Computed values

Zr2Cr3Ir intermetallic [R-3m, No. 166], fixed Zr2V3Ir cell by mBEEF → density of states within about 0.2 eV of the Fermi level 1.190 states/eV per atom
Li2MgIn intermetallic [Fm-3m, No. 225] by DFT (PBEsol) → density of states within about 0.2 eV of the Fermi level 0.303 states/eV per atom, mean Fermi velocity 9.999 10⁵ m/s, Drude plasma energy (mean over directions) 6.625 eV, resistivity times mean free path, ρλ (mean over directions) 11.32 10⁻¹⁶ Ω m²
LaRuSn intermetallic [P4/nmm, No. 129] by DFT (r2SCAN) → density of states within about 0.2 eV of the Fermi level 0.947 states/eV per atom, Drude plasma energy (mean over directions) 2.707 eV, Drude plasma energy (in the basal plane) 2.668 eV, Drude plasma energy (along c) 2.783 eV, resistivity times mean free path, ρλ (mean over directions) 16.79 10⁻¹⁶ Ω m², resistivity times mean free path, ρλ (in the basal plane) 16.32 10⁻¹⁶ Ω m²
tungsten monohydride [P6_3/mmc, No. 194], (0001)-plane biaxial strain: -4.5%, cell clamped out of plane by LAK → density of states within about 0.2 eV of the Fermi level 0.318 states/eV per atom, mean Fermi velocity 5.302 10⁵ m/s, energy relative to the unstrained cell 91.89 meV/atom, mean in-plane stress, positive in tension -39.35 GPa
TiPt6Pd intermetallic [P4/mmm, No. 123] by DFT-LDA → density of states within about 0.2 eV of the Fermi level 0.900 states/eV per atom
Hf2CrMn3 [R-3m], -0.75% uniaxial strain along [1-100] by DFT (PBEsol) → density of states within about 0.2 eV of the Fermi level 0.986 states/eV per atom, spin polarisation near the Fermi level 34.47 %, largest spin moment on one atom 0.881 μB, energy relative to the unstrained cell 0.426 meV/atom, uniaxial stress, positive in tension -1.325 GPa
1T-TaTe2 [P-3m1] by r²SCAN+D3(BJ) → density of states within about 0.2 eV of the Fermi level 0.580 states/eV per atom, mean Fermi velocity 5.152 10⁵ m/s
L12 CrPd3 [Pm-3m] by WC (remark: not the ground state) → density of states within about 0.2 eV of the Fermi level 1.403 states/eV per atom, mean Fermi velocity 2.347 10⁵ m/s, spin polarisation near the Fermi level 54.14 %, largest spin moment on one atom 2.840 μB
YAgCuIn [F-43m] by OFR2 → density of states within about 0.2 eV of the Fermi level 0.349 states/eV per atom, mean Fermi velocity 7.161 10⁵ m/s
WAs2 [C2/m], +1% biaxial strain in the (001) plane, other dimensions held by DFT (r2SCAN) → density of states within about 0.2 eV of the Fermi level 0.385 states/eV per atom, energy relative to the unstrained cell 3.779 meV/atom, mean in-plane stress, positive in tension 3.369 GPa
Ru2LaSiAs [I4mm, No. 107], 6 GPa by HISS+SOC → density of states within about 0.2 eV of the Fermi level 0.296 states/eV per atom
LuCuAl intermetallic [P6_3/mmc, No. 194] by hybrid DFT (HSE06) → density of states within about 0.2 eV of the Fermi level 0.384 states/eV per atom